Simulation summary

Compound  Symmetry  Case  Theory  Remark  Result
4H-silicon carbide  No. 186  manganese on the silicon site (Mn_Si), at a hexagonal (h) Si lattice site, total spin moment 2 μB in the +1 charge state and 3 μB in the 0 charge state  r²SCAN  such barriers missed their lab check, and real ones can be far lower  nonradiative electron capture barrier in the Marcus approximation, charge state +1 before capture 1.13 eV; classical barrier to hole trapping by the defect in charge state 0, from configuration-coordinate curves 0.38 eV; non-radiative hole-capture barrier by Marcus theory, starting from charge state 0 0.29 eV
Si2CN4  Aea2  B on N's site, on the 8b site with 1 C neighbours at a mean 1.21 Å  DD-RSH-CAM  -  (+2/+1) charge transition level above the VBM 2.07 eV; (+2/+1) charge transition level below the CBM 5.40 eV; (+1/0) charge transition level above the VBM 3.85 eV; (+1/0) charge transition level below the CBM 3.62 eV; (0/-1) charge transition level above the VBM 4.80 eV; (0/-1) charge transition level below the CBM 2.67 eV
Pd adatom on Pt(110)  -  -  RPBE  the same calculation in r2SCAN+rVV10 missed its lab check on metal adatoms  adsorption energy relative to the free atom (negative = bound) -3.243 eV
amorphous Ir35Al65  -  melt-quenched  r²SCAN on PBEsol geometries  a learned potential made the glass  approximate Ir share of the PDOS at EF 82 %; approximate Al share of the PDOS at EF 18 %
pristine Ru(0001)  -  reaction Hf(OtBu)4 → C16H35HfO4* + H* (by C-H scission; Hf(OtBu)4 = tetrakis(tert-butoxo)hafnium) at a full inhibitor layer of (dimethylamino)trimethylsilane (bound by SiMe3(NMe2) → SiC5H14N* + ½ H2; 1.9 per nm²), 1.57 nm² of surface per supercell  r²SCAN+rVV10  an unconfirmed saddle; the inhibitors move aside, over an unknown barrier  C–H distance of the forming or breaking bond in the activated complex 1.58 Å; H–Ru distance of the forming or breaking bond in the activated complex 1.68 Å; C–Ru distance of the forming or breaking bond in the activated complex 2.31 Å
the reaction SiH2CH3* → SiHCH3* + H* on Si-terminated tetragonal MoSi2(112)  -  -  harmonic transition-state theory on RPBE//rev-vdW-DF2  the saddle has no imaginary mode on a rigid slab  log10(k1/s⁻¹), forward step, T = 200 °C 6.6; log10(k1/s⁻¹), forward step, T = 300 °C 7.4; log10(k1/s⁻¹), forward step, T = 400 °C 8.0; log10(k_rev/s⁻¹) at 300 °C, per site at unit coverages 6.8
chlorine substituting for oxygen in amorphous gallium zinc oxide with Ga:Zn = 1:5  -  site: O, original coordination: 2 Ga (1.82, 1.84 Å) + 1 Zn (1.98 Å), Fermi level: CBM, reference states: ½Cl2 and ½O2  HISS  a learned potential made the glass; not checked against measurements; one site in one model  formation energy in charge state +1 2.84 eV
single gas-phase pair of neutral Kr and Hf atoms  -  lowest electronic state located, positive if the negative end points away from Hf  scalar-relativistic r²SCAN  -  dipole moment with the atoms 0.35 Å apart -0.37 D; dipole moment with the atoms 0.4 Å apart 2.06 D; dipole moment with the atoms 0.45 Å apart 2.07 D; dipole moment with the atoms 0.5 Å apart -1.48 D; dipole moment with the atoms 0.6 Å apart -4.27 D; dipole moment with the atoms 0.7 Å apart -4.19 D
thermal ALD of Cu on Cu(111) from [CuCl]3, then NH3, then H2  -  doses: 10 Pa for 2 s then 100 Pa for 10 s then 100 Pa for 10 s, with 5 s purges  a mean-field microkinetic model on rev-vdW-DF2 (worse than guessing on published processes)  this model missed its lab check; growth may be false or begin too cold, as the functionals may put it too far downhill  minimum temperature of the ALD window, scanned from 50 to 400 °C 150 °C; maximum deposition temperature within the ALD window, scanned from 50 to 400 °C 400 °C
free-standing 2H-MoSe2 monolayer with Te at the Se site  -  -  rev-vdW-DF2  -  ground-state charge for electron chemical potential at midgap 0.00 e
Si(100)-(2×1):H with one H on each dimer atom  -  etch step (*Si)2SiF2 + HF(g) + HF(g) → (*Si)SiF3 + *SiH + HF(g) (HF breaking the Si-Si back bond, with a second HF as the proton's relay; once the site has reacted with 1 HF), periodic surface cell, 1.18 nm² in area  r²SCAN+rVV10  not checked against measurements  pre-reaction coadsorption energy of both molecules, negative when bound -0.71 eV
α-quartz SiO2(0001) with 9.7 geminal silanols per nm²  -  N atom (in C3H10N, which has no bond to the surface; bonded to 2 H and 2 C; donating 2 H bonds to O) of reacted HNEtMe (turned into C3H10N (with H from the slab, with no bond to the surface)), coverage 0.70 per nm²  r²SCAN ΔSCF on r²SCAN+rVV10 geometries  its lab check passed, but had no case like this; other products may be lower  N 1s core-level binding energy (CLBE, from the surface's pre-adsorption vacuum level, aligned to one measured peak) 406.67 eV